Task: estimate the HSE06 result for the Pb<sub>In</sub> defect (site 1 of 3) in Sr<sub>2</sub>In<sub>3</sub> (space group C2/m) (1 in 18).
Answer: near-Fermi-level density of states (DOS, window half-width ≈ 0.4 eV) 0.567 states/eV per atom

Q: What does PBEsol give for Ca<sub>2</sub>IrRhAl (space group Imm2)?
A: The near-Fermi-level density of states (DOS, window half-width ≈ 0.4 eV) is 0.471 states/eV per atom, the Voigt–Reuss–Hill shear modulus is 40.28 GPa, the Hill-averaged Young's modulus is 105.4 GPa, the Poisson's ratio from the Hill-averaged bulk and shear moduli is 0.309, the isotropic aggregate V<sub>P</sub> is 4.666 km s⁻¹ and the polycrystalline transverse sound velocity is 2.455 km s⁻¹.

Q: What does r2SCAN give for a neutral Cu-on-Au antisite in Pt2Au2Cu3 (space group P-1) (28-atom cell)?
A: The near-Fermi-level density of states (DOS, window half-width ≈ 0.4 eV) is 0.408 states/eV per atom.

Q: What does r2SCAN give for a neutral Nb-on-Al antisite (next to 6 Al and 8 Ru) in Nb2Ru7Al5 (space group P2/m) (28-atom cell) (remark: doubtful: the average over energy may be far from the value at the Fermi level itself, and can even change the other way)?
A: The near-Fermi-level density of states (DOS, window half-width ≈ 0.4 eV) is 0.383 states/eV per atom.

Task: estimate the MS-B86bl result for TaNb<sub>2</sub>Si<sub>2</sub> (space group P4/mbm).
Answer: near-Fermi-level density of states (DOS, window half-width ≈ 0.4 eV) 0.532 states/eV per atom and enthalpy of mixing ΔH<sub>mix</sub> from the P4/mbm end members Nb<sub>3</sub>Si<sub>2</sub> and Ta<sub>3</sub>Si<sub>2</sub> -23.08 meV per atom

Task: estimate the optB88-vdW result for Cu<sub>2</sub>GeTe<sub>3</sub> (space group Cm).
Answer: near-Fermi-level density of states (DOS, window half-width ≈ 0.4 eV) 0.243 states/eV per atom

Q: What does optB88-vdW give for the Zn<sub>Al</sub> defect (8-fold site) in LaPt<sub>4</sub>Al<sub>3</sub> (space group R-3m) (1 in 21)?
A: The near-Fermi-level density of states (DOS, window half-width ≈ 0.4 eV) is 0.306 states/eV per atom.

Task: estimate the r2SCAN+rVV10 result for an antimony-for-sulfur substitution (Sb_{S}) (next to 3 Ta) in trigonal HfTaS2Te2 (space group P3m1, #156) (site fraction 1/8).
Answer: near-Fermi-level density of states (DOS, window half-width ≈ 0.4 eV) 0.399 states/eV per atom

Q: What does r2SCAN give for Nb<sub>4</sub>AuZnC<sub>2</sub> (space group P-6m2)?
A: The near-Fermi-level density of states (DOS, window half-width ≈ 0.4 eV) is 0.457 states/eV per atom.

Q: What does r2SCAN give for RhCu<sub>3</sub>Al<sub>6</sub> (space group P3m1)?
A: The near-Fermi-level density of states (DOS, window half-width ≈ 0.4 eV) is 0.177 states/eV per atom.

Task: estimate the r2SCAN+D3(BJ) result for L12 TiPd<sub>3</sub>.
Answer: near-Fermi-level density of states (DOS, window half-width ≈ 0.4 eV) 0.762 states/eV per atom

Task: estimate the r2SCAN result for the As<sub>Te</sub> defect in Sc<sub>2</sub>GeTe (space group R-3m) (1 in 7).
Answer: near-Fermi-level density of states (DOS, window half-width ≈ 0.4 eV) 0.247 states/eV per atom

Task: estimate the r2SCAN result for Zr2Pd2Cu2GaAl (space group P-4m2).
Answer: near-Fermi-level density of states (DOS, window half-width ≈ 0.4 eV) 0.388 states/eV per atom

Task: estimate the PBEsol result for the Sn<sub>Ga</sub> defect (8-fold site) in La<sub>2</sub>Pt<sub>4</sub>PdGa<sub>3</sub> (space group C222) (1 in 9).
Answer: near-Fermi-level density of states (DOS, window half-width ≈ 0.4 eV) 0.476 states/eV per atom

Task: estimate the LDA result for the Pd<sub>Au</sub> defect (next to 11 Au and 1 Ti) in TiAu<sub>8</sub> (space group I4/mmm) (1 in 24).
Answer: near-Fermi-level density of states (DOS, window half-width ≈ 0.4 eV) 0.709 states/eV per atom

Q: What does r2SCAN+rVV10 give for the neutral Ga<sub>Fe</sub> defect in FeInGaO<sub>4</sub> (space group Imma) (28-atom cell)?
A: The near-Fermi-level density of states (DOS, window half-width ≈ 0.4 eV) is 0.141 states/eV per atom, the spin polarization near E<sub>F</sub> is -71.53 %, the net spin magnetic moment per cell is 11.79 Bohr magnetons and the largest on-site spin moment is 3.524 Bohr magnetons.

Q: What does optB88-vdW give for IrRh<sub>5</sub>Pt<sub>4</sub> (space group P4/mmm)?
A: The near-Fermi-level density of states (DOS, window half-width ≈ 0.4 eV) is 1.583 states/eV per atom.

Q: What does r2SCAN give for the C<sub>B</sub> defect in CaInB<sub>2</sub>O<sub>6</sub> (space group R-3) (1 in 8)?
A: The near-Fermi-level density of states (DOS, window half-width ≈ 0.4 eV) is 0.389 states/eV per atom.

Q: What does r2SCAN give for Zr6AuAg (space group Pm-3)?
A: The near-Fermi-level density of states (DOS, window half-width ≈ 0.4 eV) is 1.015 states/eV per atom.

Q: What does PBEsol give for the N<sub>Ge</sub> defect (site 2 of 7) in SnGe<sub>11</sub> (space group R3) (1 in 44)?
A: The near-Fermi-level density of states (DOS, window half-width ≈ 0.4 eV) is 0.128 states/eV per atom.

Task: estimate the r2SCAN result for Mg7Sb (space group P-6m2) (remark: doubtful).
Answer: near-Fermi-level density of states (DOS, window half-width ≈ 0.4 eV) 0.374 states/eV per atom

Q: What does HSE06 give for a neutral Sn-on-Zn antisite in Rh2ZnSn4 (space group R-3m) (28-atom cell)?
A: The near-Fermi-level density of states (DOS, window half-width ≈ 0.4 eV) is 0.335 states/eV per atom.

Task: estimate the HSE06 result for the Mg<sub>In</sub> defect in Ti<sub>5</sub>In<sub>3</sub> (space group P6<sub>3</sub>/mcm) (1 in 12).
Answer: near-Fermi-level density of states (DOS, window half-width ≈ 0.4 eV) 0.795 states/eV per atom

Task: estimate the PBEsol result for a neutral Ti vacancy (next to 4 Ti and 12 Zn) in HfTi3Zn8 (space group P3m1) (36-atom cell).
Answer: near-Fermi-level density of states (DOS, window half-width ≈ 0.4 eV) 0.726 states/eV per atom, spin polarization near E<sub>F</sub> -8.39 %, net spin magnetic moment per cell 10.52 Bohr magnetons and largest on-site spin moment 1.083 Bohr magnetons

Task: estimate the PBEsol result for the Pd<sub>Co</sub> defect (site 1 of 2) in Fe<sub>13</sub>Co<sub>2</sub>Ni (space group P4/mmm) (1 in 4).
Answer: near-Fermi-level density of states (DOS, window half-width ≈ 0.4 eV) 0.912 states/eV per atom, spin polarization near E<sub>F</sub> -8.64 %, net spin magnetic moment per cell 70.76 Bohr magnetons and largest on-site spin moment 2.594 Bohr magnetons

Q: What does r2SCAN give for the Ni<sub>Pd</sub> defect (site 2 of 3) in Zr<sub>3</sub>Pd<sub>4</sub> (space group R-3) (1 in 16)?
A: The near-Fermi-level density of states (DOS, window half-width ≈ 0.4 eV) is 0.720 states/eV per atom.

Q: What does LDA give for the neutral v<sub>Bi</sub> defect (site 1 of 2) in Ca<sub>8</sub>Bi<sub>5</sub>S (space group I-4) (28-atom cell) (remark: doubtful: the average over energy may be far from the value at the Fermi level itself, and can even change the other way)?
A: The near-Fermi-level density of states (DOS, window half-width ≈ 0.4 eV) is 0.129 states/eV per atom.

Task: estimate the PBEsol result for the neutral v<sub>Ge</sub> defect (6-fold site) in IrPtGe<sub>2</sub> (space group P2<sub>1</sub>/m) (32-atom cell).
Answer: near-Fermi-level density of states (DOS, window half-width ≈ 0.4 eV) 0.346 states/eV per atom

Task: estimate the r2SCAN result for the neutral O<sub>i</sub> defect in TaAu<sub>2</sub>Cu (space group P4/mmm) (32-atom cell).
Answer: near-Fermi-level density of states (DOS, window half-width ≈ 0.4 eV) 0.529 states/eV per atom

Q: What does PBEsol give for the neutral Pt<sub>Pd</sub> defect (5-fold site) in Ca<sub>2</sub>PtPd<sub>3</sub>Al<sub>4</sub> (space group P-4m2) (30-atom cell)?
A: The near-Fermi-level density of states (DOS, window half-width ≈ 0.4 eV) is 0.494 states/eV per atom.

Task: estimate the r2SCAN result for a neutral La vacancy (14-fold site) in La3Cu4P4 (space group Immm) (33-atom cell).
Answer: near-Fermi-level density of states (DOS, window half-width ≈ 0.4 eV) 0.301 states/eV per atom

Q: What does HSE12 give for Nb<sub>2</sub>Ni<sub>3</sub> (space group C2/m)?
A: The near-Fermi-level density of states (DOS, window half-width ≈ 0.4 eV) is 0.543 states/eV per atom.